DFT results

According to PBEsol, substitutional Ru_Si at the coincidence-site interface of C54-structure TiSi2(001) with TiN(111) terminated by Ti (one solute in every 1.38 nm², 7:19 surface cells coincident, 4.2° twist, TiN lattice strained by -3.1% and -3.6%, axes ordered from a (shortest) to c (longest)) (remark: not checked against measurements; an idealized interface, with no sites tried inside the TiN; may depend strongly on the coverage; the host has moments that may be an artifact; the interface was relaxed in a higher electronic state; the solute relaxes over 1 Å off that site) has an energy change on moving the solute from a substitutional site in bulk TiSi2 to the most stable segregation site of -1.91 eV.
According to r2SCAN, Mn substituting for Ti at the coincidence interface of C54 TiSi2(001) with bcc Ta(110) (substituting on the most compressed Ti site, one solute atom per 1.18 nm², matched at 6:15 surface cells, rotated by 10.7°, Ta strained by 1.6% and 0.2%, with a the shortest axis and c the longest) (remark: not checked against measurements; an idealized interface, with no sites tried inside the Ta) has a solute segregation energy, referenced to a substitutional site in bulk TiSi2 (negative values favour segregation) of -0.11 eV.